DFT results

SnSe (No. 42) was studied in LDA (remark: doubtful), where its lowest optical phonon at the zone centre (negative if imaginary) equals 38.58 cm⁻¹.

Within HSE06, MgCu₂HfTe₄ (No. 121) is found to have a calculated smallest direct gap of 1.865 eV.